DFT results

Compound, Space group, Case, Functional, Result
Mg2SnPBr3, P4/mmm, -, PET-OMAD-S (machine-learned potential), formation energy per atom -0.91 eV/atom
Cs4SnGeBr12, R-3m, shear strain of +3.38% between the [1-100] and [0001] directions, SevenNet-0 (machine-learned potential), E_strained − E_unstrained 0.304 meV per atom; shear stress 0.074 GPa